Simulation summary

1. free-standing (001) slab of polar orthorhombic (Pca21) Hf₀.₅Zr₀.₅O₂ with 6 cation layers, c is the polar axis, cation planes alternate between Hf and Zr, per 1×2 cell of 53 Å²: 3 × F⁻ addition on the positive surface, 3 × O-to-F exchange on the negative surface: PBEsol on r²SCAN+rVV10 geometries (remark: not checked against measurements; includes the effect of the field from its faces' net charge; it may have no barrier to the lower form; only metastable) slab excess energy over the bulk crystal and isolated HF and H₂O at 0 K, divided by the combined area of both faces 0.480 J/m2, ΔE vs. bulk m-phase (P21/c) and free HF and H₂O at 0 K 187.8 meV per cation
2. c-ZrO₂ (110) slab in vacuum (Fm-3m, 8 cation layers), each surface carrying 2 added H₂O per 36 Å²: r²SCAN+rVV10 (remark: not checked against measurements; the film left that phase as it relaxed, and what it became depends on the search) slab energy in excess of the bulk crystal and free H₂O at 0 K, divided by the total area of both surfaces -0.082 J/m2, E_form from bulk monoclinic P21/c and free molecular H₂O at 0 K 114.7 meV per cation
3. free-standing (101) slab of polar orthorhombic (Pca21) HfO₂ with 8 cation layers, polar axis along c, 1 HCl adsorbed on each surface per 36 Å² cell: PBEsol on r²SCAN+rVV10 geometries (remark: not checked against measurements; includes the effect of the field from its faces' net charge; it may have no barrier to the lower form; only metastable) slab energy in excess of the bulk crystal and free HCl at 0 K, divided by the total area of both surfaces 0.814 J/m2, E_form from bulk monoclinic P21/c and free molecular HCl at 0 K 291.3 meV per cation, ΔE_ads per HCl vs. the bare slab (exothermic if negative) -2.625 eV